{"formula": "4H-SiC(11-20) with an overlayer of SiO2", "case": "Si atom (bonded to 3 O at 1.61 to 1.67 Å and 1 Si at 2.37 Å; 1.1 Å from the defect's centre; 2.1 Å into the amorphous SiO2 from the interface) at an O vacancy (charge -2; 2.0 Å into the amorphous SiO2 from the interface) in a stack", "xc": "PBEsol ΔSCF on HSE06 geometries", "remark": "atoms' shifts narrowly missed their lab check; one small model of the interface; its carriers may lie in a trap of the stack's own; the defect has rebonded away from its first site; the frozen core made Si's shifts 12% too large in test molecules", "final-state (screening) part of the Si 2p shift (relative to the same atom without the defect) [eV]": -0.31}